pristine Si(100) in the p(2×2) asymmetric-dimer structure, one impact of a neutral 50 eV Ne atom, 0 K slab, normal-incidence trajectory whose line lies 1.79 Å from one Si at the top and 0.84 Å from another Si 1.4 Å under the top, taken at the projectile's force maximum | r²SCAN+rVV10 on r²SCAN geometries (remark: not checked against measurements; one trajectory, not a mean) | PE vs. resting slab + distant projectile: 14.51 eV